Computed values

Hf2Ti2MoIr3 (space group F222)
functional: SG4
remark: doubtful: it includes the strain energy of another functional's geometry
alloy formation enthalpy from the I4/mmm parent compounds Ti$_{4}$MoIr$_{3}$ and Hf$_{4}$MoIr$_{3}$: 34.79 meV/atom